Calculated properties

[DFT-r2SCAN] Y5HfZn6 (Immm): average partial charge on yttrium by Bader partitioning = 1.46 e, average partial charge on hafnium by Bader partitioning = 1.08 e, average partial charge on zinc by Bader partitioning = -1.40 e